First-principles data

We ran r2SCAN, against HSE06's band edges on the H interstitial in B3AsP2 (#9) and found that its E_C − E_D is 1.06 eV, its distance of the deepest charge transition level from the closer band edge is 0.83 eV, its acceptor charge transition level referenced to the VBM is 1.49 eV and its formation energy of interstitial H⁺ with the Fermi level at the valence band maximum is 2.25 eV.